First-principles data

formula & symmetry & system & functional & remark & density of electronic states g(E) within roughly 0.4 eV on either side of the Fermi level [states/eV per atom] \\
\hline
Cu2GeTe3 & Cm & vanadium-on-Ge substitution, site fraction 1/5 & DFT-PBEsol & doubtful: the average over energy may be far from the value at the Fermi level itself, and can even change the other way & 0.286 \\